1. Ba$_{10}$As$_{4}$O$_{3}$ (I4/mmm, No. 139): r²SCAN+rVV10 CIE L* 59, CIELAB a* -3, b* coordinate in CIELAB colour space -7, C*$_{ab}$ 8
2. CaIn$_{2}$Sb$_{2}$ (P6$_{3}$/mmc, No. 194): r²SCAN+rVV10 CIE L* 75, CIELAB a* -1, b* coordinate in CIELAB colour space -5, C*$_{ab}$ 5
3. YPt$_{4}$CuAl$_{2}$ (R$\bar{3}$m, No. 166): r2SCAN CIE L* 84, CIELAB a* -1, b* coordinate in CIELAB colour space 10, C*$_{ab}$ 10
4. PdRhTe (P2$_{1}$/m, No. 11): r2SCAN CIE L* 77, CIELAB a* 1, b* coordinate in CIELAB colour space 2, C*$_{ab}$ 2